At the ωB97X-D3(BJ) level, gaseous Sb(SiMe3)2⁺ (singlet, cation of: bis(trimethylsilyl)antimony) (remark: a ground state's spin is unsure) shows a length of the shortest bond between central Sb and ligand Si of 2.458 Å, a longest Sb(center)–Si(ligand) distance of 2.592 Å and a Si–Sb–Si valence angle of 99 °.